Computed values

* adsorbed Al(CH3)3 on NiAl(110) (mixed Al/Ni termination, CO precoverage 8.5 nm⁻²), surface cell area 0.94 nm²: optB88-vdW//rev-vdW-DF2 (remark: a rough estimate, and no saddle) adlayer penetration energy, referenced to the gas-phase molecule 1.03 eV
* H2 on Cl/Mo(110) at an Cl precoverage of 8.9 atoms/nm², surface cell area 1.12 nm²: rev-vdW-DF2 (remark: a rough estimate, and no saddle) adlayer penetration energy, referenced to the gas-phase molecule 0.50 eV
* Ru(acac)2(CO)2 adsorbed on Ru(0001) precovered with 1.9 acac per nm², 1.59 nm² cell, acac: acetylacetonate: optB88-vdW//rev-vdW-DF2 (remark: a rough estimate, and no saddle) adlayer penetration energy, referenced to the gas-phase molecule -0.06 eV